Calculated properties

MgCdSnGeO6 (R3, #146) was studied in MACE-MPA-0 (machine-learned potential), where its formation energy equals -1.9 eV per atom.